Computed values

Crystal & Symmetry & System & Functional & Result \\
\hline
Ti4C3Bi & R-3m & - & PET-OMAD-S (machine-learned potential) & atomic volume 12.7 Å³/atom \\
IrFeSc$_{4}$ & No. 123 & - & DFT (PBEsol) & DOS within ~0.2 eV of E$_{F}$ 0.683 states/eV per atom \\
GdNaSe$_{2}$ & No. 166 & - & r2SCAN meta-GGA & largest on-site spin moment 6.773 μ_B \\
TiCr$_{2}$Te$_{2}$Se$_{2}$ & No. 8 & uniaxially strained by -1% along [100] & PBEsol+DMFT & maximum PM-phase persistent d-shell moment 3.674 μ_B; max. instantaneous d moment 3.853 μ_B \\
TiMg$_{6}$O$_{8}$ & No. 225 & +2% strain along [001], no Poisson relaxation & HSE06 hybrid DFT & lowest optical phonon frequency at Γ (imaginary shown as negative) 177.8 cm-1 \\
MoWS$_{3}$Te & - & nanosheet, strained +0.8% along both in-plane axes & GLLB-SC & calculated band gap 1.70 eV \\
Ni$_{5}$Rh$_{4}$ & No. 139 & - & PET-OMat-S (machine-learned potential) & ΔH$_{f}$ 0.04 eV atom⁻¹ \\
C$_{4}$H$_{6}$N$_{6}$S$_{3}$ & No. 15 & - & rVV10 & calculated lowest direct bandgap 1.714 eV \\
BaAg2SnTeS2Se & P1 & - & DFT (PBEsol) & cell parameter a 6.448 Å; lattice constant b 6.553 Å; lattice constant c 6.632 Å; crystallographic density D$_{x}$ 5.706 g cm⁻³; mean nearest-neighbour distance 2.589 Å \\
HfSi$_{3}$C$_{4}$ & No. 38 & Pm ordering & HSE06 hybrid DFT & calculated band gap 1.85 eV \\
Zn3Ga2Se6 & R3 & - & DFT (PBEsol) & atomic volume 23.4 Å³/atom \\
RuMg$_{2}$H$_{6}$ & No. 225 & uniaxially strained by +2% along [111] & DFT-LDA & conduction-band effective mass 0.70 m0 \\
Cu$_{2}$C$_{2}$N$_{2}$TeSe & No. 156 & - & PBEsol+D3(BJ) & directionally averaged hole effective mass (harmonic mean) 0.455 m0 \\
PbSrCl$_{6}$ & No. 166 & - & r²SCAN+D3(BJ) & atomic volume 34.2 Å³/atom \\
Ga$_{3}$Nb$_{4}$ & No. 191 & - & r2SCAN meta-GGA & cell parameter a 5.138 Å; lattice constant c 5.019 Å; crystallographic density D$_{x}$ 8.404 g cm⁻³; mean nearest-neighbour distance 2.614 Å; shortest center-to-vertex distance in the Ga coordination polyhedron 2.569 Å; maximum first-shell Ga–neighbour separation r$_{max}$ 2.915 Å \\
Al$_{4}$Au$_{3}$Co & No. 164 & - & DFT-LDA & calculated band gap 0.00 eV \\